Task: estimate the r2SCAN result for TaMo5 (P2/m) (+1% uniaxial strain along [100]).
Answer: theoretical energy band gap 0.00 eV